Simulation summary

harmonic transition-state theory on optB88-vdW//rev-vdW-DF2 run on the reaction O3* → O2* + O* on Ru(0001) precovered with 5.9 Cl per nm², 1.02 nm² cell (remark: the same calculation in rev-vdW-DF2 missed its lab check on clean surfaces' barriers; an adsorbed state may be short-lived; it may split as it lands; no saddle, as the path falls straight to the products) finished: 200 °C forward rate constant, log10(k/s⁻¹) = 13.0, 300 °C forward rate constant, log10(k/s⁻¹) = 13.1, 400 °C forward rate constant, log10(k/s⁻¹) = 13.1
hybrid DFT (HSE06) run on hexagonal lanthana, nickel-for-lanthanum substitution (NiLa), spin-polarized, total moment 5 μB at charge state +2 and 4 μB at charge state +1 (remark: the same atoms are lower as another defect; the spin is unsure; one vibration describes it poorly; such values missed their lab check) finished: 1D effective phonon energy ħΩ, charge +2, +2/+1 CCD = 15 meV, HR factor, q = +1, starting at the q = +2 geometry = 54, 1D effective phonon energy ħΩ, charge +1, +2/+1 CCD = 19 meV
rev-vdW-DF2 run on alpha-cristobalite SiO2 (101) surface carrying 4.9 × 10¹⁴ single silanols/cm², band of the symmetric W-F stretch of F bonded to W (one mode per cell) at the reacting site after the step O-SiMe3* + WF6 → O-WF5* + SiMe3F (earlier: SiMe3(NMe2) binds at O-H and loses NMe2 as HNMe2), simulation cell of 1.6 nm² (remark: the product may have lower forms) finished: bond length averaged over the stretching bonds = 1.861 angstrom
r2SCAN on HSE06 geometries run on α-Al2O3 in R-3c, Mg on Al's site next to N on O's site, charge -1, spin 1/2, about C1 symmetry, nucleus: Al with 1 N at 1.88 Å and 5 O at 1.88 to 1.97 Å, 1.88 Å from the atom with the most spin finished: ²⁷Al quadrupolar coupling constant = -5.82 MHz, spin density integrated over the atom's Voronoi cell = 0.001 electrons
ωB97X-D3(BJ) run on the gas-phase abstraction Nb(CH3)3Cl2 + Cl → Nb(CH2)(CH3)2Cl2 + HCl (remark: a species has a lower, rearranged form) finished: Nb Hirshfeld charge (first product) = 0.76 e
HSE06 on r2SCAN geometries run on Ga2O3 (amorphous), O atom (bonded to 3 Ga; 3.23 Å from the defect) at interstitial H (charge -1; as H on metal; nearest metals Ga at 1.6 Å, Ga at 1.9 Å, Ga at 2.9 Å, Ga at 3.0 Å and Ga at 3.4 Å) (remark: such values missed their lab check; a learned potential made the glass; usually not the lowest form at this charge; includes a lasting rearrangement of the glass) finished: ¹⁷O NMR quadrupolar coupling parameter C_Q = 4.37 MHz
DFT (r2SCAN) run on non-crystalline In–Ga–Zn oxide with [In]:[Ga]:[Zn] = 2:1:2, O atom (bonded to 1 In, 1 Ga and 1 Zn; 2.54 Å from the defect) at an O vacancy (charge +2; the missing O was bonded to 2 In and 1 Zn; nearest metals In at 1.7 Å, In at 2.4 Å, Zn at 2.8 Å, Ga at 3.1 Å and Zn at 3.5 Å) (remark: such values missed their lab check; a learned potential made the glass; the sign means little, as η is near 1) finished: ¹⁷O NMR quadrupolar coupling parameter C_Q = -4.92 MHz, EFG asymmetry parameter η = 0.96
r2SCAN ΔSCF on r2SCAN+rVV10 geometries run on amorphous Ta2O5 with 4.7 OH per nm², Mo atom (bonded to 2 O and 2 Cl, and to 2 O of the surface) of intact adsorbed MoO2Cl2, coverage 0.79 per nm² (remark: not checked against measurements; one small patch, and a learned potential made the glass; the surface is metastable, as it has a lower form; less sure for a transition metal in a compound) finished: ΔE_B(Mo 3d5/2), initial-state part (vs. Mo bound to 2 O and 2 Cl in gas-phase MoO2Cl2) = -0.34 eV
PBEsol on HSE06 geometries run on rock-salt magnesia, boron-titanium pair (BMg–TiMg), charge -1, spin 1, about Cs symmetry, nucleus: O with 4 Mg at 1.89 to 2.09 Å and 1 Ti at 2.08 Å, 2.08 Å from the atom with the most spin finished: isotropic hyperfine interaction with the oxygen-17 nucleus = 5.14 MHz, ¹⁷O anisotropic hfi parameter (A∥ − a)/2 = 0.82 MHz, oxygen-17 quadrupole coupling constant (QCC) = 3.70 MHz, spin density integrated over the atom's Voronoi cell = 0.007 electrons
ωB97M-V/C-PCM//B3LYP-D4 run on oxidation of the Si-Si bond of SiF-Si by H2O2 with HCl in water, at a corner of a ten-atom silicon cage capped with H as on a (111) face (cluster model), 3 extra explicit H2O, preassociated etchant at 1 mol/L, multistep oxidation (remark: this method missed its lab check; the change with temperature is unreliable) finished: log10(k_Eyring/s⁻¹) per bond at 80 °C with 1 mol/L pre-associated etchant = -5.3
r2SCAN+rVV10 run on a free-standing (100) film of 6 cation layers cut from polar orthorhombic (Pca21) HfO2, polar axis c, 1×2 cell, bare, doped with 1 Be for Hf and 1 O vacancy per 51 Å² cell, dopants in the outermost cation layer (remark: not checked against measurements; the doped film is only metastable) finished: mean Δ bond vector, doped vs undoped, in cation layer 1 from the dopant-side face = 0.60 angstrom, mean Δ bond vector, doped vs undoped, in cation layer 2 from the dopant-side face = 0.17 angstrom, mean Δ bond vector, doped vs undoped, in cation layer 3 from the dopant-side face = 0.03 angstrom, mean Δ bond vector, doped vs undoped, in cation layer 4 from the dopant-side face = 0.01 angstrom, mean Δ bond vector, doped vs undoped, in cation layer 5 from the dopant-side face = 0.01 angstrom, mean Δ bond vector, doped vs undoped, in cation layer 6 from the dopant-side face = 0.00 angstrom
r2SCAN+rVV10 on r2SCAN geometries run on Cu (copper) in Fm-3m, (100) cleavage through a layer of substitutional Y on Cu sites, 1 Y per 4 primitive in-plane unit cells (planar density 3.92 × 10¹⁴ cm⁻²), electrically neutral cell, fracture plane between layers initially 1.79 Å apart (remark: the same calculation in r2SCAN missed its lab check) finished: change in relaxed cleavage energy per yttrium atom (energy of segregation from the crystal to the cleaved surface, negative means embrittlement) = -2.17 eV, relative change in relaxed W_sep vs. the pure crystal = -33.4 %
binary-encounter-Bethe (BEB) theory on G0W0 levels//ωB97X-D3(BJ) run on gaseous Ga(OH)2, name: dihydroxogallium (remark: not checked against measurements) finished: electron ionization (EI) cross-section peak energy = 90 eV
HISS run on H at a regular Si–Si bond near the interface of SiO2 on Si0.75Ge0.25(001) held at the Si lattice constant by strain, in the Si0.75Ge0.25, 1.5 Å away from interface 1 (remark: one site in one model; the passivant doesn't stay bonded at the defect; the defect moves or rebonds away from this site; the same calculation in HSE06 missed its lab check) finished: defect transition level (+1/0) above E_V of Si0.75Ge0.25 = 0.17 eV, defect transition level (0/-1) above E_V of Si0.75Ge0.25 = 1.07 eV
binary-encounter-Bethe (BEB) theory on Hartree-Fock orbitals with an ωB97M-V threshold run on gaseous GaMe3(SMe2), name: (dimethyl sulfide)trimethylgallium (remark: this method missed its lab check) finished: maximum total electron-impact ionization cross section = 21.7 Å²
hybrid DFT (HSE06) run on ferroelectric orthorhombic hafnia, titanium-hydrogen pair (Ti_Hf–H_i), charge 0, spin 1/2, about C1 symmetry, nucleus: Hf with 7 O at 2.03 to 2.23 Å, 3.89 Å from the atom with the most spin (remark: hardly checked against measurements for such a metal; the electron may be partly the host's own; the isotropic part lacks core polarization) finished: smallest-magnitude principal value of the ¹⁷⁷Hf hyperfine tensor = 3.59 MHz, ¹⁷⁷Hf A-tensor eigenvalue of intermediate magnitude = 3.64 MHz, hafnium-177 hyperfine interaction tensor eigenvalue farthest from zero = 4.51 MHz
HSE06 (partly with r2SCAN force constants) + T-matrix and Boltzmann transport run on ZnInGaO4 (indium gallium zinc oxide) in R3m, magnesium-for-zinc substitution (MgZn), ordered approximant, 1×10²⁶ neutral defects/m³ (remark: the same calculation in r2SCAN missed its lab check; the real, disordered material conducts heat much less well) finished: avg. phonon-defect scattering rate (ΔIFC only, f = 1 THz) = 0.0054 ns⁻¹, avg. phonon-defect scattering rate (ΔIFC only, f = 1.5 THz) = 0.046 ns⁻¹
r2SCAN with HSE06 band edges run on ordered In0.25Al0.75As in P-43m, chromium interstitial defect (Cr_i), ordered alloy, under the most favorable growth conditions for the defect, Δμ_Cr = -0.02 eV relative to the elemental phase (remark: a lower state may be missing; the defect may not keep this charge in a larger cell; an unsure finite-size correction; not checked against measurements) finished: formation energy (charge +3, Fermi level at VBM) = 0.64 eV
HSE06 on r2SCAN+rVV10 geometries run on MoSSe/MoSSe bilayer (AbA BcB, bottom layer S-Mo-Se, top layer Se-Mo-S, both read upward), biaxial strain of -2%, stacking sequence read from the bottom up, capital letters denote anions (remark: not checked against measurements) finished: calculated VBM–CBM gap = 1.96 eV
DFT (r2SCAN) run on InN (indium(III) nitride) in P6_3mc, wurtzite, (0001)[2-1-10] shear, all other stress components relaxed finished: bond distance r_In–N (bond with the largest elongation, shear strain 0%) = 2.161 angstrom, bond distance r_In–N (bond with the largest elongation, shear strain 1.4%) = 2.163 angstrom, bond distance r_In–N (bond with the largest elongation, shear strain 3.5%) = 2.165 angstrom, bond distance r_In–N (bond with the largest elongation, shear strain 7%) = 2.170 angstrom, bond distance r_In–N (bond with the largest elongation, shear strain 10.5%) = 2.176 angstrom, bond distance r_In–N (bond with the largest elongation, shear strain 14%) = 2.183 angstrom
DFT (r2SCAN) run on a-InGaO (In:Ga = 1:1), In atom (bonded to 4 O; 3.57 Å from the defect) at an O vacancy with one H 2.5 Å away (charge -1; as H on metal; the missing O was bonded to 3 In; the metals nearest to the vacant site are In at 1.6 Å, In at 1.9 Å, In at 2.2 Å, Ga at 3.2 Å and In at 3.5 Å) (remark: not checked against measurements; a learned potential made the glass; metals trap two of the electrons, and in HSE06 such forms are almost never as stable as charge +1; without the cell's charged background, about 0.2 eV higher per unit of positive charge; with the core hole its sign may differ) finished: initial-state In 1s core-level binding energy shift relative to the In average in the defect-free film = -0.47 eV, initial-state indium 1s core-electron binding energy minus that of the same atom without the defect = 0.02 eV
DFT (r2SCAN) run on interstitial Ru in amorphous GeO2, charge +1 e, most stable site in each amorphous cell, cell-averaged (remark: this method missed its lab check; a learned potential made the glass) finished: nearest-neighbor distance of Ru = 1.96 angstrom
DFT (r2SCAN) run on non-crystalline In–Ga–Zn oxide with [In]:[Ga]:[Zn] = 1:4:1, Zn atom (bonded to 5 O; 2.18 Å from the defect) at an O vacancy holding two H (charge +2; as one H on metal and a hydroxyl; the missing O was bonded to 1 In, 1 Ga and 1 Zn; nearest metals Ga at 2.0 Å, In at 2.2 Å, Zn at 2.2 Å, Ga at 3.2 Å and Ga at 3.8 Å) (remark: not checked against measurements; a learned potential made the glass; without the cell's charged background, about 0.2 eV higher per unit of positive charge; with the core hole its sign may differ) finished: initial-state Zn 1s core-level binding energy shift relative to the Zn average in the defect-free film = 0.51 eV, initial-state zinc 1s core-electron binding energy minus that of the same atom without the defect = 0.62 eV
r2SCAN+rVV10 run on polar orthorhombic (Pca21) HfO2 with Ti on 12.5% of the cation sites, in-plane lattice fixed to the polar phase's (001) plane at +2% biaxial strain, most stable orientation of this phase, one Hf28Ti4O64 special quasirandom structure (remark: not checked against measurements) finished: shortest lattice parameter of the pseudocubic cell = 4.939 angstrom, intermediate pseudo-cubic cell parameter = 5.077 angstrom, length of the longest pseudocubic cell edge = 5.316 angstrom